Computed values

crystal & case & theory & remark & result \\
\hline
tetragonal rutile SnO$_2$ & indium substituting for tin adjacent to indium substituting for tin, charge -1, spin 1/2, about Cs symmetry, nucleus: Sn with 6 O at 2.01 to 2.12 Å, 2.12 Å from the atom with the most spin & DD-PBE0 on HSE06 geometries & the isotropic part lacks core polarization & isotropic component of the tin-119 hyperfine tensor 141 MHz; anisotropic part (A∥ − a)/2 of the ¹¹⁹Sn hyperfine interaction 6.26 MHz \\
bare TiN(100) & band of the Mo-O stretch of O bonded to Mo and Ti (the higher in wavenumber of 2 such; one mode per cell) at the reacting site after the step MoO2Cl2 → MoO2Cl* + Cl*, 1.2 nm² cell & r2SCAN+rVV10 & not checked against measurements; the product may have lower forms & IR band intensity per simulation cell (electric field along the surface normal) 13 km/mol \\